First-principles data

AM05 predicts that the (010) surface of Ba6Mg5Ag (Cmmm) (9.0 Å film) (remark: doubtful) has an electronic density of states near the Fermi level (within about 0.2 eV) of 0.934 states/eV per atom. PBEsol predicts that a (0 0 1) slab of YCu4 (I4/mmm, #139) (film thickness 4.4 Å) (remark: doubtful) has an electronic density of states near the Fermi level (within about 0.2 eV) of 0.578 states/eV per atom. BEEF-vdW gives Fe4CoAl (P4/mmm, #123) an electronic density of states near the Fermi level (within about 0.2 eV) of 0.839 states/eV per atom, a spin polarization ratio near the Fermi energy of -61.23 % and a largest atomic spin magnetic moment of 2.652 Bohr magnetons. mBEEF gives a (0 1 0) slab of RuRhPtAl3 (Amm2, #38) (film thickness 6.2 Å) an electronic density of states near the Fermi level (within about 0.2 eV) of 0.447 states/eV per atom. r²SCAN predicts that CaY2O2 (I4/mmm, #139) has an electronic density of states near the Fermi level (within about 0.2 eV) of 0.520 states/eV per atom. r2SCAN+SOC gives a (1 0 0) slab of Ag5Cu4 (Fmm2, #42) (film thickness 7.8 Å) (remark: doubtful) an electronic density of states near the Fermi level (within about 0.2 eV) of 0.329 states/eV per atom. HISS predicts that a (10-10) slab of La6GaSb2 (P-62m, #189) (film thickness 14.7 Å) has an electronic density of states near the Fermi level (within about 0.2 eV) of 1.069 states/eV per atom. r2SCAN+D3(BJ) gives a sheet of TiTe2 (R-3m) (1 layer) an electronic density of states near the Fermi level (within about 0.2 eV) of 0.416 states/eV per atom. HSE06 gives Ni3Cu2Ga (Cmmm, #65) an electronic density of states near the Fermi level (within about 0.2 eV) of 0.360 states/eV per atom. r2SCAN+rVV10 predicts that BaRh2Sb (R-3m, #166) has an electronic density of states near the Fermi level (within about 0.2 eV) of 0.399 states/eV per atom and a mean Fermi velocity ⟨vF⟩ of 4.384 10⁵ m/s. r2SCAN+D3(BJ)-ATM gives the (100) surface of La2Y2Ge2O (I4/mmm) (4.5 Å film) an electronic density of states near the Fermi level (within about 0.2 eV) of 0.861 states/eV per atom. HSE06 gives the (11-20) surface of Ti2Ir3Sn2 (R3m) (4.4 Å film) an electronic density of states near the Fermi level (within about 0.2 eV) of 0.376 states/eV per atom.